Computed values

DFT-r2SCAN predicts that Y3AlThGe3O14 (space group R-3m) has a heat of formation of -3.01 eV/atom.

DFT-r2SCAN predicts that Fe2OsRh (space group Fm-3m) has a heat of formation of -0.02 eV/atom.

r2SCAN+D4 gives gallium hafnium selenide (GaHfSe$_{3}$) (space group R$\bar{3}$, no. 148) a heat of formation of -1.08 eV/atom.

r2SCAN+rVV10 gives lanthanum bismuth nitride (La$_{3}$BiN) (space group Pm$\bar{3}$m, no. 221) a heat of formation of -1.18 eV/atom.

DFT-HSE06 gives 8H-zinc sulfide a heat of formation of -0.97 eV/atom. In experiments on ZnS (phase not stated), the formation enthalpy is -205.6 kJ/mol, or -1.065 eV/atom (298 K).

r2SCAN+rVV10 gives HfScO$_{3}$F (space group P2$_{1}$/c, no. 14) a heat of formation of -4.00 eV/atom.

r2SCAN+U predicts that yttrium palladium tungsten oxide (Y$_{11}$PdW$_{12}$O$_{48}$) (space group Pm, no. 6) has a heat of formation of -2.79 eV/atom.

DFT-r2SCAN gives Ta$_{2}$Cs$_{3}$As$_{4}$O$_{12}$Cl (space group P2$_{1}$/m, no. 11) a heat of formation of -2.08 eV/atom.

r2SCAN+rVV10 predicts that thallium barium oxide (Tl$_{2}$Ba$_{2}$O$_{3}$) (space group R$\bar{3}$m, no. 166) has a heat of formation of -1.91 eV/atom.

DFT-r2SCAN predicts that Ti4MoB2HTe (space group C2/m) has a heat of formation of -0.62 eV/atom.

DFT-r2SCAN gives magnesium nickel hydride (MgNi$_{2}$H$_{3}$) (space group I4/mmm, no. 139) a heat of formation of -0.19 eV/atom.

DFT-r2SCAN predicts that WO$_{3}$ (tungsten trioxide) (space group P2$_{1}$2$_{1}$2$_{1}$, no. 19) has a heat of formation of -2.29 eV/atom. Experiment gives WO3 (P21/c) a formation enthalpy of -836.8 kJ/mol (298 K).